[rev-vdW-DF2//r2SCAN+rVV10] bulk CoCl2 (R-3m), etch reaction CoCl2(s) + 2 CH3OH(g) → Co(OCH3)2(g) + 2 HCl(g) (remark: only r2SCAN+rVV10 has a lab check's verdict): overall reaction energy per atom removed = 3.10 eV
[ωB97M-V//ωB97X-D3(BJ)] dissociative ionization of gaseous WF5(NCO) into WF4(NCO) + F⁺ + 2 e⁻ by electron impact (remark: not checked against measurements): thermochemical threshold energy at 0 K = 22.11 eV
[hybrid DFT (HSE06)] an adatom of Ni on free-standing monolayer 1T-ZrS2 (remark: such sites, shapes and spins missed their lab check): height of the Ni atom above the sheet's outer atomic plane (charge -2) = 0.26 Å, Bader charge of the Ni atom (charge -2) = 0.11 e
[HSE06 on r2SCAN geometries] amorphous In-Ga oxide (In:Ga = 1:1), Ga atom (bonded to 5 O; 3.18 Å from the defect) at an O vacancy (charge 0; the missing O was bonded to 1 In and 2 Ga; nearest metals Ga at 1.7 Å, Ga at 1.7 Å, In at 2.5 Å, In at 2.9 Å and Ga at 3.2 Å) (remark: such values missed their lab check; a learned potential made the glass): quadrupole coupling C_Q of ⁷¹Ga = 23.5 MHz
[RPBE//rev-vdW-DF2] reaction CH3CHCH2(a) → CH3CHCH(a) + H(a) on RhSi(011) in the MnP structure with Si termination (axes b < a < c): activation barrier from the adsorbed reactant = 1.06 eV, energy of the transition state relative to the gas-phase reactant = 0.81 eV
[DD-PBE0 on HSE06 geometries] low quartz (SiO2), carbon-carbon pair (C_O–C_O), charge +1, spin 1/2, about C1 symmetry, nucleus: Si with 3 O at 1.60 to 1.61 Å and 1 C at 1.87 Å, 1.87 Å from the atom with the most spin (remark: this charge is never the stable one): net spin on the atom (in its Voronoi cell) = 0.029 electrons
[r2SCAN+rVV10//rev-vdW-DF2] C2H5-precovered (4.1 nm⁻²), Al-terminated θ-CuAl2(001) with adsorbed C2H4, periodic surface cell of 1.46 square nanometres (remark: the same calculation in rev-vdW-DF2 missed its lab check on clean surfaces; the surface itself rearranges): adsorption energy (negative if bound) = -1.31 eV, change in adsorption energy from the clean surface (positive if weaker) = 0.13 eV
[r2SCAN+rVV10] Pca2₁ ZrO2 with La on 6.25% and Nb on 6.25% of the cation sites, 0 GPa, Zr28La2Nb2O64 quasirandom supercell, single configuration: effective coordination number of La = 6.8, mean bond length of La = 2.375 Å, effective coordination number of Zr = 6.7, mean bond length of Zr = 2.147 Å, effective coordination number of Nb = 6.2, mean bond length of Nb = 2.038 Å
[ωB97M-V] gas-phase reaction Mo(NtBu)2(Me-amd)2 + NH3 → Mo(NtBu)2(NH2)(Me-amd) + HMe-amd, Me-amd: N,N'-dimethylacetamidinato: magnitude of the transition state's imaginary frequency = 719 cm-1, N-H distance in the transition state (breaking bond) = 1.414 Å, Mo-N distance in the transition state (breaking bond) = 3.292 Å, N-H distance in the transition state (forming bond) = 1.173 Å, Mo-N distance in the transition state (forming bond) = 2.212 Å
[HSE06 on r2SCAN geometries] amorphous InGaZnO4 of low density (5.53 g/cm³), Ga atom (bonded to 4 O at 1.80 to 1.91 Å) (the lower in coupling of 2 such), defect-free, quenched sample 5 (remark: such values missed their lab check; a learned potential made the glass): quadrupole coupling C_Q of ⁷¹Ga = 19.5 MHz
[r2SCAN+rVV10 on rescaled rev-vdW-DF2 geometries] substitutional Al at a site 4.6 Å below the Nb(110) surface (remark: the same calculation in rev-vdW-DF2 missed its lab check on pure metals): substitution energy (Al taken from solid Al, Nb returned to solid Nb) = -0.82 eV
[hybrid DFT (HSE06)] In-doped wurtzite GaN with In on 50% of cation sites, 0 GPa, Ga24In24N48 quasirandom supercell, single configuration (remark: not checked against measurements): longitudinal sound speed along c at open circuit = 6.84 km/s
[r2SCAN-D4//ωB97X-D3(BJ)] the gas-phase dissociation YCl2(SMe) → YCl(SMe) + Cl (remark: not checked against measurements): bond dissociation energy at 0 K = 5.39 eV
[hybrid DFT (HSE06)] wurtzite GaN with Zn on 12.5% of the cation sites and Si on 12.5% of the cation sites, stress-free, one quasi-random Ga36Zn6Si6N48 cell, single domain (remark: not checked against measurements): piezoelectric constant e33 = 0.70 C/m², piezoelectric constant e31 = -0.41 C/m², piezoelectric constant e15 = -0.28 C/m², piezoelectric constant e31,f of a clamped film = -0.58 C/m²
[r2SCAN on HSE06 geometries] bixbyite In2O3 (Ia-3), Co on In's site, charge +1, spin 1/2, on the In site with 6 O at a mean 2.18 Å, about S6 symmetry, nucleus: O with 4 In at 2.12 to 2.24 Å, 4.06 Å from the atom with the most spin, mean of 6 alike: quadrupole coupling eQVzz/h of ¹⁷O = -1.29 MHz, net spin on the atom (in its Voronoi cell) = 0.004 electrons
[DFT (PBEsol)] atomic Al adsorbed on the Al-terminated (112) surface of Al3Hf (Strukturbericht D0_22), terminating atoms displaced, lowest energy found at the periodicity of the truncated bulk (remark: the same calculation in r2SCAN missed its lab check on pure metals' adatoms): migration barrier (along [11-1]) = 0.82 eV, activation energy of diffusion, formation plus migration (along [11-1], stoichiometric crystal at 300 °C) = 1.37 eV, migration barrier (across [11-1]) = 0.72 eV, activation energy of diffusion, formation plus migration (across [11-1], stoichiometric crystal at 300 °C) = 1.27 eV
[ωB97M-V//r2SCAN+rVV10] beta-Si3N4 (0001) surface, 6.0 NH2/nm² + 6.0 NH/nm², reaction N-H* + Si2H6 → N-SiH3* + SiH4 (first ligand exchange), 1.50 nm² simulation cell (remark: r2SCAN+rVV10 missed its lab check on barriers): activation barrier (from the adsorbed state) = 1.43 eV, transition-state energy (relative to the separated reactants) = 1.01 eV, reverse barrier (from the adsorbed products) = 2.08 eV, overall barrier (largest rise from any state to a later one, desorption included) = 1.43 eV
[r2SCAN ΔSCF on r2SCAN+rVV10 geometries] Cl–Si(100)(2×1) with one Si–Cl bond per dimer atom, O atom (in CH2O2; bonded to C, and to Si of the surface) of reacted HCOOH (inserted into a surface Si-Si bond), adsorbed at a surface density of 0.85 × 10¹⁴ per cm² (remark: other products may be lower): core-level O 1s binding energy (from the vacuum level of the adsorbate-free surface, calibrated to one measured line) = 537.34 eV
[DFT (r2SCAN)] Rh on W's site in amorphous W39Si23N38, mean over sites (remark: a learned potential made the glass): Bader charge of Rh = -0.34 e, Bader volume of Rh = 17.1 Å³, magnetic moment of Rh = 0.0 μB, distance from Rh to its nearest atom = 2.09 Å
[hybrid DFT (HSE06)] O_i in the W(110)-electrode/amorphous SiO2/W(110)-electrode stack with 1.8 nm⁻² of excess O, 1.2 Å from the outermost atomic plane of the electrode at interface 1, 8.8×10¹³ cm⁻² (remark: one site in one model; only its sign was checked against measurements): shift of the electron barrier (positive if the effective work function rises) = 0.09 eV
[detailed balance with unit sticking on rev-vdW-DF2] EtCpH adsorbed on Co/Si-terminated CoSi2(110), EtCpH: 1-ethylcyclopentadiene (remark: this method missed its lab check on binding energies): log10 of the desorption rate constant in s⁻¹ (200 °C) = 3.3, log10 of the desorption rate constant in s⁻¹ (300 °C) = 6.2, log10 of the desorption rate constant in s⁻¹ (400 °C) = 8.2
[ωB97X-D3(BJ)] gaseous Rh(EtCp)2, name: bis(ethylcyclopentadienyl)rhodium: zero-point energy = 7.659 eV
[r2SCAN+rVV10] SrTiO3 in the perovskite structure with 1 La and 1 Al substituting for Sr and Ti, respectively, per 4 f.u., epitaxial (001) film at a biaxial strain of +1%, most stable of the arrangements tested, P1 structure (remark: not checked against measurements; for one orientation of the dopants): strain energy relative to the stress-free cell = 19.0 meV per formula unit, mean in-plane stress (positive if tensile) = 3.7 GPa
[transition-state theory with Eckart tunneling on CCSD(T)//ωB97X-D3(BJ)] gas-phase protolysis InCp + HCOOH → In(HCOO) + CpH (remark: the same calculation in ωB97M-V missed its lab check on rates; its basis overbinds saddles with such heavy atoms, so the barrier is probably too low): log10 of the rate constant in cm³ molecule⁻¹ s⁻¹ (100 °C, high-pressure limit) = -21.3, log10 of the rate constant in cm³ molecule⁻¹ s⁻¹ (200 °C, high-pressure limit) = -19.9, log10 of the rate constant in cm³ molecule⁻¹ s⁻¹ (300 °C, high-pressure limit) = -18.8, log10 of the rate constant in cm³ molecule⁻¹ s⁻¹ (400 °C, high-pressure limit) = -18.0